crystal; symmetry; system; functional; result
Sb2S2Te; R-3m; sheet, 2 layers; HSE06+D3; "average nearest-neighbor distance 2.755 Å; thickness d from the bottommost to the topmost atom 16.63 Å; average interlayer spacing 9.773 Å"
AuPd2Ba; #166; (11-20) surface, 9.2 Å slab; DFT (r2SCAN); "average nearest-neighbor distance 2.766 Å; distance between the top and bottom atomic planes of the slab 7.036 Å; minimum nearest-neighbour distance 2.690 Å"
Hg4CdSe4Te; #119; (100) surface, 4.4 Å slab; DFT (r2SCAN); "average nearest-neighbor distance 2.614 Å; distance between the top and bottom atomic planes of the slab 3.085 Å; minimum nearest-neighbour distance 2.586 Å"
Mo3Ti2Si4; #14; (010) surface, 13.2 Å slab; DFT (r2SCAN); "average nearest-neighbor distance 2.473 Å; distance between the top and bottom atomic planes of the slab 11.86 Å; minimum nearest-neighbour distance 2.353 Å"
Ga3InTe2Se2; #8; two-dimensional crystal, 1-layer-thick film; HSE06+D3; "average nearest-neighbor distance 2.548 Å; thickness d from the bottommost to the topmost atom 5.170 Å; lattice constant a 3.976 Å; unit-cell edge length b 6.896 Å"
K3F2Br; #71; (100) surface, 8.5 Å slab; hybrid DFT (HSE06); "average nearest-neighbor distance 2.647 Å; distance between the top and bottom atomic planes of the slab 6.691 Å; minimum nearest-neighbour distance 2.502 Å"
AlRh2Mg; #123; (110) surface, 6.4 Å slab; DFT (r2SCAN); "average nearest-neighbor distance 2.551 Å; distance between the top and bottom atomic planes of the slab 4.577 Å; minimum nearest-neighbour distance 2.487 Å"
WRh2O6; #136; (001) surface, 18.0 Å slab; DFT (r2SCAN); "average nearest-neighbor distance 1.928 Å; distance between the top and bottom atomic planes of the slab 16.46 Å; minimum nearest-neighbour distance 1.809 Å"
Cu2ScMg; #225; (110) surface, 8.9 Å slab; DFT (r2SCAN); "average nearest-neighbor distance 2.643 Å; distance between the top and bottom atomic planes of the slab 6.895 Å; minimum nearest-neighbour distance 2.605 Å"
AuPt2Te3; #164; (0001) surface, 5.1 Å slab; DFT (r2SCAN); "average nearest-neighbor distance 2.665 Å; distance between the top and bottom atomic planes of the slab 2.762 Å; minimum nearest-neighbour distance 2.661 Å"
CeIr2Ge2; P4/nmm; (100) surface, 4.2 Å film; DFT-PBEsol; "average nearest-neighbor distance 2.541 Å; distance between the top and bottom atomic planes of the slab 2.878 Å; minimum nearest-neighbour distance 2.472 Å"
NiCaSb2; #129; (100) surface, 4.3 Å slab; DFT (r2SCAN); "average nearest-neighbor distance 2.663 Å; distance between the top and bottom atomic planes of the slab 3.314 Å; minimum nearest-neighbour distance 2.469 Å"
Cu4AuSc5; #123; (101) surface, 12.7 Å slab; DFT (r2SCAN); "average nearest-neighbor distance 2.724 Å; distance between the top and bottom atomic planes of the slab 11.99 Å; minimum nearest-neighbour distance 2.549 Å"
Co3Fe2Ge; #164; (10-10) surface, 6.9 Å slab; DFT (r2SCAN); "average nearest-neighbor distance 2.391 Å; distance between the top and bottom atomic planes of the slab 5.755 Å; minimum nearest-neighbour distance 2.329 Å"
PtNbSi; #62; (001) surface, 11.0 Å slab; DFT (r2SCAN); "average nearest-neighbor distance 2.494 Å; distance between the top and bottom atomic planes of the slab 9.608 Å; minimum nearest-neighbour distance 2.379 Å"
Sr6GeN2; #12; (010) surface, 5.3 Å slab; DFT (r2SCAN); "average nearest-neighbor distance 2.533 Å; distance between the top and bottom atomic planes of the slab 3.761 Å; minimum nearest-neighbour distance 2.410 Å"